DFT results

PET-MAD-S 1.6 (machine-learned potential) predicts that trigonal ordered Si₀.₅Ge₀.₂₅Sn₀.₂₅ [P3m1, No. 156] (uniaxial [112̄0] strain of +1.6%) has a strain energy per atom of 1.679 meV atom⁻¹ and a uniaxial stress σ (positive in tension) of 1.466 GPa.
PET-OMat-S (machine-learned potential) predicts that orthorhombic ordered Sn₀.₁₂₅Si₀.₃₇₅Ge₀.₅ [Pmm2, No. 25] ((001) biaxial strain, ε = +1%) has a strain energy per atom of 1.626 meV atom⁻¹ and an average in-plane stress (tensile positive) of 1.089 GPa.
PET-OMat-S (machine-learned potential) gives orthorhombic Ru-Ir compound Ru₃Ir [Pmm2, No. 25] ((001) biaxial strain, ε = +1.5%) a strain energy per atom of 12.32 meV atom⁻¹ and an average in-plane stress (tensile positive) of 9.129 GPa.
PBEsol gives zinc-blende GaSb [F4̄3m, No. 216] ((110) biaxial strain, ε = +0.75%) a strain energy per atom of 1.060 meV atom⁻¹ and an average in-plane stress (tensile positive) of 0.778 GPa.
PET-OMat-S (machine-learned potential) gives HgZnSnS4 [I-4] (-3% uniaxial strain along [110]) a strain energy per atom of 2.883 meV atom⁻¹ and a uniaxial stress σ (positive in tension) of -1.221 GPa.
MACE-MPA-0 (machine-learned potential) gives stishovite (SiO₂) [P4₂/mnm, No. 136] (uniaxial [110] strain of -1.2%) a strain energy per atom of 1.956 meV atom⁻¹ and a uniaxial stress σ (positive in tension) of -6.508 GPa.
PBEsol gives orthorhombic ordered Sn₀.₅Si₀.₅O₂ [Cmmm, No. 65] ((010) biaxial strain, ε = -0.5%) a strain energy per atom of 1.309 meV atom⁻¹ and an average in-plane stress (tensile positive) of -3.717 GPa.
PBE+D3(BJ) gives rhombohedral BiSbSeTe₂ [R3m, No. 160] (uniaxial [0001] strain of +2.4%) a strain energy per atom of 1.618 meV atom⁻¹ and a uniaxial stress σ (positive in tension) of 0.771 GPa.
PBEsol gives monoclinic SnGeSiSe₆ [P2, No. 3] ((100) biaxial strain, ε∥ = +1.6%, ε⊥ = 0) a strain energy per atom of 3.561 meV atom⁻¹ and an average in-plane stress (tensile positive) of 1.012 GPa.
PBEsol gives trigonal ordered In₀.₅Al₀.₅N [P3m1, No. 156] (under uniaxial strain of -4.5% in the [0001] direction, other dimensions fixed) a strain energy per atom of 28.22 meV atom⁻¹ and a uniaxial stress σ (positive in tension) of -15.53 GPa.
r2SCAN predicts that orthorhombic In₆Ga₂Te₇S [Amm2, No. 38] (uniaxial [100] strain of -1%) has a strain energy per atom of 0.577 meV atom⁻¹ and a uniaxial stress σ (positive in tension) of -0.577 GPa.
revPBE gives trigonal GaBP₂ [P3m1, No. 156] (under uniaxial strain of +2% in the [0001] direction, other dimensions fixed) a strain energy per atom of 5.496 meV atom⁻¹ and a uniaxial stress σ (positive in tension) of 5.283 GPa.
GFN1-xTB (tight binding) predicts that trigonal ordered MoS₁.₅Se₀.₅ [P3m1, No. 156] (uniaxial [112̄0] strain of +1.2%) (remark: doubtful: it relaxed to a cell whose proportions differ from the given one's by over 8%) has a strain energy per atom of 1.079 meV atom⁻¹ and a uniaxial stress σ (positive in tension) of 1.534 GPa.
SevenNet-0 (machine-learned potential) predicts that a sheet of HfTaSe₂Te₂ (+2% uniaxial strain along the shortest lattice vector) has a strain energy per atom of 1.408 meV atom⁻¹ and a uniaxial stress (tension positive) of 0.560 N/m.
PBE+D3(BJ) predicts that trigonal Pt₃SSe₃Te₂ [P3m1, No. 156] ((0001) biaxial strain, ε = +1%) has a strain energy per atom of 2.169 meV atom⁻¹ and an average in-plane stress (tensile positive) of 1.688 GPa.
optB88-vdW gives rhombohedral tin arsenide (Sn₄As₃) [R3̄m, No. 166] (uniaxial [11̄00] strain of +1.2%) a strain energy per atom of 0.968 meV atom⁻¹ and a uniaxial stress σ (positive in tension) of 0.822 GPa.